DFT results

NO on (CH3)3CN/Mo(110) at a precoverage of 2.9 (CH3)3CN/nm², cell cross-section 1.75 nm^2; r2SCAN+rVV10//rev-vdW-DF2 (remark: the same calculation in rev-vdW-DF2 missed its lab check on clean surfaces; the clean surface's cell may differ in width); change in adsorption energy relative to the clean surface (positive = weaker binding): 0.01 eV